Compound & Space group & Case & Method & Remark & Result \\
\hline
CrO$_3$ & Ama2, orthorhombic & vacant O site, Wyckoff position 4b at (0.25, 0.28, 0.13) & r2SCAN+rVV10 with HSE06 band edges & further charges may be stable & (+/0) defect level above the top of the valence band 1.97 eV; (+/0) defect level below the bottom of the conduction band 1.44 eV \\
La$_2$AlTe & Cmcm, orthorhombic & - & r2SCAN+rVV10 & - & density of states at the Fermi energy including spin-orbit interaction 0.39 per eV per atom \\